Simulation summary

We ran SevenNet-l3i5 (machine-learned potential) on K2NaInBr4 in P2/m and found that its enthalpy of formation is -1.51 eV atom⁻¹.
When Sc2NiAg in #123 is calculated with DFT (PBEsol), the volume per atom is 17.3 Å³ per atom.
When ordered BaTe0.25Se0.75 in #166 is calculated with DFT-LDA, the theoretical minimum direct band gap is 1.682 eV.
We ran r2SCAN meta-GGA on CsRbCa2Sb2 in #99 (on the lattice of CsRbCa2Bi2) (remark: without LO-TO splitting) and found that its ω_max(Γ) is 187 cm-1.
When InVO2 in #166 (+3% shear strain between [0001] and [1-100]) is calculated with HSE03, the theoretical bandgap energy is 0.00 eV.
We ran EV93 on NaHTe in #5 and found that its theoretical minimum direct band gap is 2.872 eV.
When AcScTeO6 in #149 (-1% uniaxial strain along [0001]) is calculated with DFT (PBEsol), the lowest q = 0 optical phonon frequency ν_opt (minus sign if imaginary) is 85.84 cm-1.
We ran SevenNet-0 (machine-learned potential) on YScO2 in #166 (at 12 GPa) (remark: without LO-TO splitting) and found that its ω_max(Γ) is 689 cm-1.
We ran vdW-DF-cx on Hf2SnS2Se4 in P3m1 and found that its directionally averaged hole effective mass (harmonic mean) is 0.268 m₀.
We ran HISS on Fe4Al3Si in #123 (remark: without LO-TO splitting) and found that its ω_max(Γ) is 440 cm-1.
We ran DFT (PBEsol) on Mg2ZnO3 in #71 and found that its lowest q = 0 optical phonon frequency ν_opt (minus sign if imaginary) is 159.4 cm-1, its average lattice thermal conductivity at room temperature is 16.61 W/mK and its mean κ_lat of the monoisotopic crystal at room temperature is 17.01 W/mK.
We ran DFT-LDA on Na2AcBiSe4 in P2/m and found that its theoretical minimum direct band gap is 1.619 eV.
We ran r2SCAN meta-GGA on YMgAl in #74 and found that its volume per atom is 22.7 Å³ per atom.
We ran WC on Ca2MgNSb in P4/mmm and found that its enthalpy of formation is -1.01 eV atom⁻¹.
We ran DFT (PBEsol) on Hf2RuN3 in I4/mmm (remark: without LO-TO splitting) and found that its ω_max(Γ) is 736 cm-1.
We ran DFT-LDA on Cs2Zn2SnTe4 in C2/m and found that its theoretical minimum direct band gap is 0.847 eV.
We ran r2SCAN meta-GGA on LiIrSe2 in #166 (on the lattice of LiIrS2) (remark: doubtful) and found that its average electronic part of the relative permittivity is 12.53 and its static refractive index n(0) averaged over directions is 3.539.
We ran r2SCAN meta-GGA on Ta2Ru in #139 (remark: without LO-TO splitting) and found that its ω_max(Γ) is 204 cm-1.
When Cd2Zn in #12 is calculated with HSE06 hybrid DFT, the average DOS within approximately ±0.2 eV of the Fermi level is 0.273 states/eV per atom, the shear modulus (VRH average) is 9.20 GPa, the Hill-averaged Young's modulus is 26.01 GPa, the νH is 0.413, the speed of sound (longitudinal, polycrystalline) is 2.797 km/s and the polycrystalline shear wave velocity is 1.077 km/s.
When Cd2SnS3 in #164 is calculated with DFT-LDA, the volume per atom is 20.3 Å³ per atom.
When ZrCoZn in #63 (-0.8% uniaxial strain along [001]) is calculated with HSE06 hybrid DFT, the volume per atom is 15.1 Å³ per atom.
When Cu2GeCl6 in #148 is calculated with rVV10, the volume per atom is 22.0 Å³ per atom.
When BiSbTe2Cl2 in #6 is calculated with vdW-DF3-opt2, the directionally averaged hole effective mass (harmonic mean) is 0.767 m₀.
When K2YO6Br in Fm-3m is calculated with BLYP (remark: without LO-TO splitting), the ω_max(Γ) is 644 cm-1.
We ran DFT (PBEsol) on HfO2 in P42/nmc (-1.2% biaxial strain in the (001) plane) and found that its total energy per atom referenced to zero strain is 6.447 meV per atom and its average in-plane normal stress (+ tensile, − compressive) is -7.703 GPa.
We ran HSE06 hybrid DFT on Pt2AsTe in #187 and found that its enthalpy of formation is -0.27 eV atom⁻¹.
We ran DFT-LDA on SnGe in P3m1 and found that its average DOS within approximately ±0.2 eV of the Fermi level is 0.118 states/eV per atom.
When Bi2VSbO8 in #82 is calculated with DD-r2SCANH, the theoretical minimum direct band gap is 3.949 eV.
When Ba2AuP in #166 is calculated with HSE06 hybrid DFT, the theoretical bandgap energy is 1.13 eV.
When InGa3Te3Se in P3m1 (+1.5% biaxial strain in the (0001) plane) is calculated with r2SCAN+D3(BJ) (remark: without LO-TO splitting), the ω_max(Γ) is 284 cm-1.
When Ag2AsOF5 in #44 is calculated with DFT (PBEsol), the volume per atom is 17.2 Å³ per atom.
When Ga5N3As2 in #160 (-1% biaxial strain in the (10-10) plane) is calculated with DFT (PBEsol), the total energy per atom referenced to zero strain is 1.981 meV per atom and the average in-plane normal stress (+ tensile, − compressive) is -2.219 GPa.